Calculated properties

Task: estimate the r2SCAN meta-GGA result for a lanthanum–gallium defect pair (LaZr–GaZr) in baddeleyite (ZrO2) (remark: the host may rearrange around Ga_Zr–La_Zr(+1); a lower state of Ga_Zr–La_Zr(+1) may be missing; the host may rearrange around Ga_Zr–La_Zr(0)).
Answer: (1+/0) charge transition level above the VBM -0.24 eV

Q: What does HSE06 hybrid DFT give for substitutional aluminum on the beryllium site (AlBe) in Sn2CdBeAs4 (space group I-4, tetragonal) (remark: further charges may be stable)?
A: The (1+/0) charge transition level above the VBM is 0.83 eV and the (1+/0) charge transition level below the CBM is 0.00 eV.